Task: estimate the HSE result for La₃Y₃Zn₃AlSn₂ [Imm2].
Answer: formation energy -0.55 eV/atom

Q: What does optB88-vdW give for Sc2ZnAl3 [Pmm2] (remark: doubtful: it includes the strain energy of another functional's geometry)?
A: The formation energy is -0.51 eV/atom.

Q: What does r2SCAN+rVV10 give for Zn2AgGa [P4/mmm] (remark: doubtful: it includes the strain energy of another functional's geometry)?
A: The formation energy is 0.05 eV/atom.

Task: estimate the HSE result for Sc3Cu2Zn3 [P-62m].
Answer: formation energy -0.27 eV/atom

Q: What does r²SCAN give for Hf₃Co₄Zn [R-3m]?
A: The formation energy is -0.34 eV/atom.

Task: estimate the GGA-PBEsol result for Ru₃TiAl₂ [P-3m1].
Answer: formation energy -0.72 eV/atom

Task: estimate the WC result for HfNbSi2As2 [P4mm].
Answer: formation energy -0.71 eV/atom

Q: What does SG4 give for hexagonal Pt₂Si?
A: The formation energy is -0.70 eV/atom.
In the lab, Pt2Si (I4/mmm) shows a formation enthalpy of -213 kJ/mol (298 K).

Task: estimate the MS0 result for SrAg₂GeS₃Se [P1].
Answer: formation energy -0.78 eV/atom

Q: What does HSE give for ZnAl₂B₆ [P6/mmm]?
A: The formation energy is 0.04 eV/atom.

Q: What does r²SCAN give for Fe₆MnPdB₄ [Amm2]?
A: The formation energy is -0.18 eV/atom.

Q: What does MACE-MPA-0 (machine-learned potential) give for Y₄In₂O [I4/mmm]?
A: The formation energy is -1.16 eV/atom.

Task: estimate the SCAN result for LaRh2PtB [P4/mmm].
Answer: formation energy -0.83 eV/atom

Task: estimate the optB88-vdW result for Ni₂ScGe₂ [I4/mmm].
Answer: formation energy -0.54 eV/atom

Task: estimate the WC result for MnCdCl₂ [C2/m] (remark: doubtful: it includes the strain energy of another functional's geometry).
Answer: formation energy -0.58 eV/atom

Task: estimate the HSE result for Zr₃Ti₃Ge₂Si [P-62m].
Answer: formation energy -0.89 eV/atom